Calculated properties

ScSiS3 (R-3), neutral Si vacancy; DFT (r2SCAN); change in total cell magnetization due to one vacancy 2 Bohr magnetons
threefold-coordinated F in 3 nm HfO2 on 1.6 nm SiO2 with a +0.2 V dipole; HSE06 trap levels in a Markov noise model with charge-sheet steps; log10 RTS noise [µV] 2.24
cubic Sc2OsTl (110) surface (Fm-3m, No. 225); r2SCAN+rVV10; workfunction 4.0 eV
cubic NaTl2CoCl6 (Fm-3m, No. 225); r2SCAN+rVV10; ΔH_f -1.3 eV per atom